Simulation summary

When BaAgBiSeS2 [Pm] is calculated with SCAN+rVV10 (remark: doubtful), the hole effective mass m_h* harmonically averaged over directions is 1.805 m0.